| Compound | Space group | Case | Theory | Result |
|---|---|---|---|---|
| B6CaO18SnSr6 | R-3 | Cl at an interstitial site (Cl_i) | the study of a defect (r2SCAN, against HSE06's band edges, with one trapped carrier's self-interaction removed) | ΔHf of the defect at EF = E_VBM + Eg/2 in its most favorable growth limit 2.42 eV; energy to form the interstitial from its elemental reservoir at a mid-gap Fermi level 0.98 eV |
| WZ InP | - | Mg at an interstitial site (Mg_i) | the study of a defect (r2SCAN+rVV10, against HSE06's band edges) | ΔHf of the defect at EF = E_VBM + Eg/2 in its most favorable growth limit 1.50 eV; energy to form the interstitial from its elemental reservoir at a mid-gap Fermi level 0.61 eV |
| CaGeO3 wollastonite | - | N-on-O substitution (N_O) | the study of a defect (r2SCAN, against HSE06's band edges) | ΔHf of the defect at EF = E_VBM + Eg/2 in its most favorable growth limit 2.90 eV |
| Cd3Mg2Se5 | I-4m2 | Na-on-Mg substitution (Na_Mg) | the study of a defect (r2SCAN+rVV10, against HSE06's band edges, with one trapped carrier's self-interaction removed) | ΔHf of the defect at EF = E_VBM + Eg/2 in its most favorable growth limit 0.65 eV |
| Al5Bi3O12 | Ia-3d | vanadium-on-Bi substitution | the study of a defect (r2SCAN, against HSE06's band edges) | ΔHf of the defect at EF = E_VBM + Eg/2 in its most favorable growth limit 2.40 eV; defect formation energy E_f (most stable site, EF at mid-gap, growth conditions favoring the defect) 2.40 eV |
| AsCuIn2S2 | I-4m2 | Co at an interstitial site (Co_i) | the study of a defect (r2SCAN, against HSE06's band edges) | ΔHf of the defect at EF = E_VBM + Eg/2 in its most favorable growth limit 1.43 eV; energy to form the interstitial from its elemental reservoir at a mid-gap Fermi level 1.43 eV |
| Ga4O9Sr3 | P-1 | Na at an interstitial site (Na_i) | the study of a defect (r2SCAN, against HSE06's band edges) | ΔHf of the defect at EF = E_VBM + Eg/2 in its most favorable growth limit -0.75 eV; energy to form the interstitial from its elemental reservoir at a mid-gap Fermi level -1.39 eV |
| orthorhombic GeN2Zn | Pna2_1 | C at an interstitial site (C_i) | the study of a defect (r2SCAN, against HSE06's band edges) | ΔHf of the defect at EF = E_VBM + Eg/2 in its most favorable growth limit 4.57 eV; energy to form the interstitial from its elemental reservoir at a mid-gap Fermi level 4.57 eV |
| As2CuIn3Se2 | P-4m2 | Co at an interstitial site (Co_i) | the study of a defect (r2SCAN+rVV10, against HSE06's band edges) | ΔHf of the defect at EF = E_VBM + Eg/2 in its most favorable growth limit 1.96 eV; energy to form the interstitial from its elemental reservoir at a mid-gap Fermi level 1.49 eV |
| MgN3Ta2 | P6_3/mcm | C at an interstitial site (C_i) | the study of a defect (r2SCAN, against HSE06's band edges) | ΔHf of the defect at EF = E_VBM + Eg/2 in its most favorable growth limit 5.99 eV; energy to form the interstitial from its elemental reservoir at a mid-gap Fermi level 5.99 eV |
| 8H-CSi | - | Zn-on-Si substitution (Zn_Si) | the study of a defect (r2SCAN, against HSE06's band edges) | ΔHf of the defect at EF = E_VBM + Eg/2 in its most favorable growth limit 3.69 eV |
| Ag2GaInSe2Te2 | C2 | H at an interstitial site (H_i) | the study of a defect (r2SCAN+rVV10, against HSE06's band edges) | ΔHf of the defect at EF = E_VBM + Eg/2 in its most favorable growth limit 1.40 eV |
| AlIn2Sb3 | I-4m2 | Se at an interstitial site (Se_i) | the study of a defect (r2SCAN+rVV10, against HSE06's band edges) | ΔHf of the defect at EF = E_VBM + Eg/2 in its most favorable growth limit 1.99 eV; energy to form the interstitial from its elemental reservoir at a mid-gap Fermi level 0.66 eV |
| Ge4S3Se | P-1 | Cl-on-Se substitution (Cl_Se) | the study of a defect (r2SCAN+rVV10, against HSE06's band edges) | ΔHf of the defect at EF = E_VBM + Eg/2 in its most favorable growth limit 0.83 eV |
| As4MgSi2Zn | I-4 | Ag-on-Zn substitution (Ag_Zn) | the study of a defect (r2SCAN, against HSE06's band edges, with one trapped carrier's self-interaction removed) | ΔHf of the defect at EF = E_VBM + Eg/2 in its most favorable growth limit 0.32 eV |
| AsGeSe | Pnna | Cl at an interstitial site (Cl_i) | the study of a defect (r2SCAN+rVV10, against HSE06's band edges) | ΔHf of the defect at EF = E_VBM + Eg/2 in its most favorable growth limit 1.73 eV; energy to form the interstitial from its elemental reservoir at a mid-gap Fermi level 0.36 eV |